r2SCAN meta-GGA gives trigonal Ca2 I6 Pb1 (P-31m, No. 162) (remark: doubtful: it includes the strain energy of another functional's geometry) a formation energy from the elements of -1.66 eV/atom.

PET-OMat-S (machine-learned potential) gives monoclinic Cr5 W1 (C2/m, No. 12) a shear modulus (VRH average) of 114.5 GPa, a Hill Young's modulus EH of 293.9 GPa, a νH of 0.283, a vL (polycrystal) of 6.186 km/s, a transverse acoustic velocity vT in polycrystalline form of 3.404 km/s and a ΘD (elastic) of 487.7 K.

GGA-PBEsol predicts that a substitutional Se impurity at the S site (Se_{S}) (site 3 of 4) in monoclinic ordered Hg0.25Zn0.75S (Pm, No. 6) (1 in 16) has a substitution energy of 0.26 eV.

DFT-LDA predicts that neutral F at an interstitial site (F_{i}) in monoclinic Cd4 Mg2 S3 Se3 (P2/m, No. 10) (24-atom cell) (remark: doubtful) has a total spin moment ms of the cell of 0.412 Bohr magnetons and a max. atomic spin moment ms of 0.084 Bohr magnetons.

rev-vdW-DF2 predicts that a substitutional Cl impurity at the B site (Cl_{B}) in AlB2-type TiB2 (1 in 16) (remark: doubtful: it includes the strain energy of another functional's geometry) has a substitution energy of 8.07 eV.

PET-MAD-S 1.6 (machine-learned potential) predicts that Nb4TeSe3S4 (Pm) (remark: doubtful: it includes the strain energy of another functional's geometry) has a formation energy from the elements of -1.03 eV/atom.

r2SCAN meta-GGA predicts that hexagonal Hf1 Po1(11-20) (P63/mmc, No. 194) (7.4 Å film) has a work function of 3.67 eV.

GGA-PBEsol gives a neutral O vacancy (V_{O}) (3-fold site) in cubic Hf3 O8 Si1 (P-43m, No. 215) (48-atom cell, from the pure elements) a formation enthalpy of 6.24 eV.

HSE06 hybrid DFT gives trigonal Cu2 Ni1(0001) (P-3m1, No. 164) (12.2 Å film) (remark: doubtful: it includes the strain energy of another functional's geometry) a surface energy σ of 1.37 J m-2.

SevenNet-0+D3(BJ) (machine-learned potential) predicts that monoclinic S1 Sb6 Se3 Te5 (Cm, No. 8) has a cell volume per atom of 28.8 A^3/atom.

r2SCAN meta-GGA gives a neutral Pt-on-La antisite in LaPtInGa2 (P4/nmm) (30-atom cell) an average outward displacement of the defect's nearest neighbors of -0.009 angstrom and a maximum host-atom displacement of 0.161 angstrom.

vdW-DF3-opt1 gives Rb substituting for Ba in rock-salt BaO (Fm-3m) (1 in 27) a substitution energy of 3.35 eV.

optB88-vdW predicts that a neutral Al vacancy (V_{Al}) (site 2 of 3) in rhombohedral ordered Ga0.25Al0.75P0.25Sb0.75 (R3m, No. 160) (32-atom cell, from the pure elements) (remark: doubtful: it includes the strain energy of another functional's geometry) has a formation enthalpy of 2.30 eV.

HSE06 hybrid DFT gives tetragonal Al5 Co4 Fe1(110) (P4/mmm, No. 123) (4.0 Å film) a calculated E_gap of 0.00 eV.

v2-sregTM gives tetragonal Al4 Cu1 Ru1(100) (P4/nbm, No. 125) (11.9 Å film) (remark: doubtful) an electronic DOS in a window of about ±0.2 eV centered on the Fermi energy of 0.404 states/eV per atom.

mTASK predicts that a neutral As vacancy (V_{As}) in monoclinic ordered AlP0.6As0.4 (C2, No. 5) (30-atom cell) has a total spin moment ms of the cell of 0.994 Bohr magnetons and a max. atomic spin moment ms of 0.070 Bohr magnetons.

DFT-LDA predicts that the (100) surface of TlHfS2Cl (P21/m) (16.0 Å film) has an electron affinity (EA) of 4.40 eV.

HSE06 hybrid DFT gives a neutral P-on-Ga antisite defect (P_{Ga}) (site 1 of 5) in monoclinic Al1 Ga5 N1 P5 (Pm, No. 6) (24-atom cell, from the pure elements) (remark: doubtful: it includes the strain energy of another functional's geometry) a formation enthalpy of 2.91 eV.

HSE06 hybrid DFT gives rhombohedral Ge2 O3 (R-3, No. 148) an optical absorption threshold at 10 per micron of 4.635 eV, a reflectance at 589 nm of 11.60 %, a n(589 nm) of 2.033, an absorption index k at 589 nm of 0.000, a n(193 nm) of 1.954 and an absorption index k at 193 nm of 0.739.

HSE06 hybrid DFT predicts that rhombohedral In1 Rh1 Sr1 Zn1 (R3m, No. 160) has a calculated E_gap of 0.00 eV.

GGA-PBEsol gives TaNb3O8 (Immm) a K0 of 258 GPa.

r2SCAN meta-GGA predicts that a substitutional Au impurity at the Pd site (Au_{Pd}) (next to 8 Ni and 4 Pd) in monoclinic Ni4 Pd3 Pt1 (C2/m, No. 12) (1 in 12) (remark: doubtful: the cells may be in different spin or electronic states, so their differences needn't come from the stated change) has an electronic DOS in a window of about ±0.4 eV centered on the Fermi energy of 0.954 states/eV per atom and a spin polarization around the Fermi energy of -65.82 %.

DFT-LDA predicts that Sr2AsCl (R-3m) has a ΘD (elastic) of 250.9 K.

BEEF-vdW gives the (110) surface of Sc4PtIn3 (P4/mmm) (11.4 Å film) an electronic DOS in a window of about ±0.2 eV centered on the Fermi energy of 0.792 states/eV per atom.

r²SCAN+rVV10 gives a sheet of Cu2Bi2O2SSe (P4mm) (1 layer) a cleavage energy Ecl of 2.03 J m-2.

GGA-PBEsol predicts that a substitutional Al impurity at the Ga site (Al_{Ga}) (site 1 of 3) in orthorhombic Au1 Ga4 Y2 Zn3 (C222, No. 21) (1 in 12) has an electronic DOS in a window of about ±0.4 eV centered on the Fermi energy of 0.321 states/eV per atom.

r²SCAN+rVV10 predicts that a neutral N vacancy (V_{N}) (next to 5 Sc and 1 Y) in monoclinic In1 N7 Sc4 Y2 (C2/m, No. 12) (42-atom cell) has a calculated max. energy gap near EF of 0.908 eV and a calculated energy gap between occupied and unoccupied states of 0.000 eV.

GGA-PBEsol predicts that a substitutional Cl impurity at the F site (Cl_{F}) (4-fold site) in monoclinic Br2 F3 Tl5 (C2/m, No. 12) (1 in 9) (remark: doubtful) has an a of 14.77 angstrom.

GGA-PBEsol gives rhombohedral Ag3 S1 Se3 Ta1 (R3m, No. 160) a calculated max. energy gap near EF of 1.455 eV and a calculated energy gap between occupied and unoccupied states of 1.455 eV.

GGA-PBEsol gives a neutral Mg-on-Pd antisite (site 3 of 4) in Mg2Pd9In (P4/mmm) (24-atom cell, from the pure elements) a formation enthalpy of -0.84 eV.

HSEsol gives trigonal Mg1 Mn2 O8 (P-3m1, No. 164) (remark: doubtful) a mh* (harmonic average over directions) of 2.834 mₑ.

HSE06 hybrid DFT gives a substitutional Mn impurity at the Mo site (Mn_{Mo}) in cubic ordered TaW0.5Mo0.5 (Fm-3m, No. 225) (1 in 8) a substitution energy of 1.74 eV.